Computed values

Q: What does r²SCAN, of the electrons alone, at long wavelengths give for NaLi₂(BF₄)₃ (Cmcm)?
A: The real part of the refractive index is 1.334 and the Δn is 0.002.

Task: estimate the r²SCAN, of the electrons alone result for RhGeSi2As3 (P1).
Answer: real part of the refractive index 4.240 and Δn 0.333

Q: What does r²SCAN, of the electrons alone, at long wavelengths give for HoCu3I6 (Pmn21)?
A: The real part of the refractive index is 2.173 and the Δn is 0.244.

Q: What does r²SCAN, of the electrons alone, at long wavelengths give for CuAsCl (P-3m1)?
A: The real part of the refractive index is 2.732 and the Δn is 0.683.

Q: What does r²SCAN, of the electrons alone, at long wavelengths give for UV₂O₈ (C2/m)?
A: The real part of the refractive index is 2.516 and the Δn is 0.450.

Task: estimate the r²SCAN, of the electrons alone, at long wavelengths result for Mg6SbPN2 (P4/mmm).
Answer: real part of the refractive index 3.013 and Δn 0.017

Q: What does r²SCAN, of the electrons alone, at long wavelengths give for CaPb₂F₆ (P-3m1)?
A: The real part of the refractive index is 1.695 and the Δn is 0.013.

Task: estimate the r²SCAN, of the electrons alone, at long wavelengths result for MoSi₂O₇ (C2).
Answer: real part of the refractive index 1.591 and Δn 0.071

Task: estimate the PBEsol, of the electrons alone, at long wavelengths result for KCa₄(BO₃)₃ (Ama2).
Answer: real part of the refractive index 1.796 and Δn 0.043

Q: What does r²SCAN, of the electrons alone, at long wavelengths give for BeGeF₄ (P2₁)?
A: The real part of the refractive index is 1.537 and the Δn is 0.073.

Q: What does r²SCAN, of the electrons alone, at long wavelengths give for KLi₂Br₃ (Cmc2₁)?
A: The real part of the refractive index is 1.567 and the Δn is 0.009.

Task: estimate the r²SCAN, of the electrons alone, at long wavelengths result for RbB₅C (Pmc2₁).
Answer: real part of the refractive index 2.437 and Δn 0.032

Q: What does r²SCAN, of the electrons alone, at long wavelengths give for Ca3Bi2 (P-3m1)?
A: The real part of the refractive index is 2.971 and the Δn is 0.184.

Q: What does r²SCAN, of the electrons alone, at long wavelengths give for BaSrHf₂O₆ (Cmcm)?
A: The real part of the refractive index is 2.053 and the Δn is 0.016.

Task: estimate the r²SCAN, of the electrons alone, at long wavelengths result for ZrNbO₃(PO₄) (P-3).
Answer: real part of the refractive index 1.706 and Δn 0.033

Task: estimate the r²SCAN, of the electrons alone, at long wavelengths result for CdIn₂SiP₄ (I-42m).
Answer: real part of the refractive index 3.102 and Δn 0.020

Task: estimate the PBEsol, of the electrons alone result for Ga₂S₃ (C2).
Answer: real part of the refractive index 2.586 and Δn 0.054
Measurements on Ga2S3 (β, monoclinic, Cc) find a size of the birefringence of 0.0239 (single crystal).

Q: What does r²SCAN, of the electrons alone, at long wavelengths give for ScInF₆ (Fm-3m)?
A: The real part of the refractive index is 1.430 and the Δn is 0.000.

Q: What does r²SCAN, of the electrons alone, at long wavelengths give for Cs₂Pt (P6₃/mmc)?
A: The real part of the refractive index is 2.496 and the Δn is 0.120.

Q: What does r²SCAN, of the electrons alone, at long wavelengths give for delta-AlO(OH) (Pmn2₁)?
A: The real part of the refractive index is 1.736 and the Δn is 0.066.
When AlO(OH) (boehmite, Cmcm) is measured, the refractive index is 1.65 (at 589 nm, single listed value). When AlO(OH) (diaspore, Pnma) is measured, the size of the birefringence is 0.048 (single crystal, at 589 nm).

Task: estimate the r²SCAN, of the electrons alone, at long wavelengths result for Cd₂ZnTeO₆ (P2₁/c).
Answer: real part of the refractive index 2.114 and Δn 0.012

Task: estimate the PBEsol, of the electrons alone, at long wavelengths result for LiAlF₄ (P2₁/c).
Answer: real part of the refractive index 1.432 and Δn 0.012

Task: estimate the r²SCAN, of the electrons alone, at long wavelengths result for CsUVO₆ (Pbcm).
Answer: real part of the refractive index 1.954 and Δn 0.423
As measured, CsUVO6 (P21/c) has a refractive index of 2.49 (at 589 nm, middle principal value, synthetic anhydrous analogue of margaritasite).

Task: estimate the r²SCAN, of the electrons alone, at long wavelengths result for AcBiO₂Se (Amm2).
Answer: real part of the refractive index 2.534 and Δn 0.129

Task: estimate the r²SCAN, of the electrons alone, at long wavelengths result for Nb₂O₅ (C2).
Answer: real part of the refractive index 2.198 and Δn 0.171
In the lab, Nb2O5 (B, C2/c) shows a refractive index of 2.64 (at 632.8 nm).

Task: estimate the r²SCAN, of the electrons alone, at long wavelengths result for LiSr(CO₃)F (P-6).
Answer: real part of the refractive index 1.586 and Δn 0.109

Q: What does r²SCAN, of the electrons alone, at long wavelengths give for Lu₂TiO₅ (P-1)?
A: The real part of the refractive index is 2.118 and the Δn is 0.102.

Task: estimate the r²SCAN, of the electrons alone, at long wavelengths result for Na2S2O8 (P-1).
Answer: real part of the refractive index 1.506 and Δn 0.127

Task: estimate the PBE, of the electrons alone, at long wavelengths result for NaTlPtS₂ (Cmc2₁).
Answer: real part of the refractive index 3.173 and Δn 0.759

Q: What does r²SCAN, of the electrons alone, at long wavelengths give for tetragonal RbCdF₃?
A: The real part of the refractive index is 1.520 and the Δn is 0.003.

Q: What does r²SCAN, of the electrons alone, at long wavelengths give for CsInO2 (I-42d)?
A: The real part of the refractive index is 1.879 and the Δn is 0.043.

Task: estimate the r²SCAN, of the electrons alone, at long wavelengths result for ZrVO₃(PO₄) (P-3).
Answer: real part of the refractive index 1.772 and Δn 0.002